First-principles data

MgPd6As4 (P-6m2) by DFT (r2SCAN) → mean Bader charge (Mg) 1.63 e, mean Bader charge (Pd) -0.15 e, mean Bader charge (As) -0.18 e
Sc2ZrZn (P4mm) by DFT (r2SCAN) → mean Bader charge (Sc) 0.90 e, mean Bader charge (Zr) -0.27 e, mean Bader charge (Zn) -1.53 e
YFe (Pnma) by DFT (r2SCAN) → mean Bader charge (Y) 1.41 e, mean Bader charge (Fe) -1.41 e
K2ZnPo2 (Ibam) by r2SCAN+rVV10 → mean Bader charge (K) 0.79 e, mean Bader charge (Zn) 0.43 e, mean Bader charge (Po) -1.00 e